First-principles data

Within LAK on r2SCAN geometries, an O atom (bonded to 1 In and 2 Zn; 3.10 Å from the defect) at an O vacancy (charge +2; the missing O was bonded to 1 In, 2 Ga and 1 Zn; nearest metals In at 2.4 Å, Ga at 2.5 Å, Zn at 2.5 Å, Ga at 2.7 Å and Ga at 3.3 Å) in low-density a-InGaZnO$_{4}$ (ρ = 5.53 g/cm³) (remark: such values missed their lab check; a learned potential made the glass) is found to have a ¹⁷O quadrupolar coupling constant C_Q of 5.12 MHz. the aqueous cleavage of the Si-O bond of SiH-O at a corner of the cage Si4O6, whose other corners bear H (a cluster model of hydrogen silsesquioxane) by water (3 further explicit waters, in pure water, an alternative to the lowest path found, associative path) was studied in PBE0-D3(BJ)/SMD//B3LYP-D4 (remark: this method missed its lab check; rough, as a constrained structure stands in for a saddle), where its Gibbs free energy of activation ΔG‡ at 25 °C for the greatest climb from the reactants or any previously reached minimum equals 55.7 kJ mol⁻¹. Within ωB97M-V//ωB97X-D3(BJ), the gas-phase dissociative electron attachment e⁻ + SnMe2F → SnMe2⁻ + F (remark: not checked against measurements) is found to have a thermochemical reaction threshold ΔE(0 K) of 3.32 eV. gaseous Al(allyl)2⁺ (singlet, cation of: bis(allyl)aluminium) was studied in ωB97X-D3(BJ), where its zero-point energy E$_{ZP}$ equals 3.840 eV.